compound	space group	case	functional	volume [Å³ per atom]
AgSn2Se3	No. 12	chemically ordered, C2/m	MACE-MPA-0 (machine-learned potential)	25
Mo3S4Se2	No. 8	+3% biaxial strain parallel to (001)	r2SCAN+D3(BJ)	19